[r2SCAN] Lu₂Ru₀.₂₅Ti₁.₇₅O₇ (Fd3̄m), random alloy (remark: The cell didn't keep the structure that is given, since the atoms of one kind of site moved 0.18 Å together, so its values are those of a distorted form): formation energy = -3.45 eV per atom
[r2SCAN] ZnPtF6 (R-3), (0001) surface, ending in half a plane of Zn over 3 F: outer atoms move out from slab middle (Zn) = -1.94 Å